Calculated properties

compound	case	method	remark	most negative segregation energy among the sites, from the most stable site in bulk W (negative = attractive) [eV]
symmetric [1-10] tilt boundary Σ19 (116) with B solute in its core in body-centred cubic W	with 1.62 solute atoms per square nanometre	PBEsol	the same calculation in r2SCAN missed its lab check	-4.00